Crystal & Space group & System & Method & Remark & Work function [eV] \\
\hline
Ca3Ag2 & P4/mbm & (100) surface, 8.0 Å film & vdW-DF-cx & - & 3.0 \\
IrGeP & Pmn2$_1$ & (100) face, 10.1 Å thick film & PBEsol & - & 4.8 \\
CrB-type YGe & Cmcm & (110) surface, 7.9 Å film & r²SCAN+D3(BJ) & - & 2.3 \\
NbMoSe$_4$ & C2/m & two-dimensional crystal, thickness of 2 layers & rVV10 & - & 5.6 \\
cubic CaAuBi & - & (110) face, 14.5 Å thick film & LDA & - & 3.4 \\
ScRhPtIn & I$\bar{4}$m2 & (100) face, 12.8 Å thick film & optB88-vdW & - & 4.2 \\
Ni2GaS3 & Cc & (010) surface, 5.4 Å film & r2SCAN & - & 5.6 \\
TiMo8 & I4/mmm & (100) surface, 9.4 Å film & PBEsol & - & 4.2 \\
monoclinic BiHfSr2O6 & P21/c, #14 & (010) slab, film thickness 6.0 Å & r2SCAN & doubtful: a missing or small moment may come from starting with too little spin, or none & 5.1 \\
Ba$_2$TaO$_4$ & I4/mmm & (001) face, 13.3 Å thick film & HISS & doubtful & 2.6 \\
OsAl & - & (110) film, about 11 Å thick & HSE06 & - & 4.9 \\
YZrAs & I4/mmm & (100) face, 6.1 Å thick film & r²SCAN+D3(BJ) & - & 3.3 \\
La$_2$Cu$_2$O$_5$ & Pbam & (010) face, 20.8 Å thick film & HSE06 & - & 4.0 \\
Zr$_2$NiSi$_2$ & C2/m & (010) face, 3.9 Å thick film & EV93 & - & 3.7 \\
Ti$_4$CuGa$_5$ & P4/m & (110) face, 17.5 Å thick film & MS0 & - & 3.6 \\
Sc$_5$Ir$_4$In & P4/mmm & (110) face, 6.6 Å thick film & optB88-vdW & - & 3.5 \\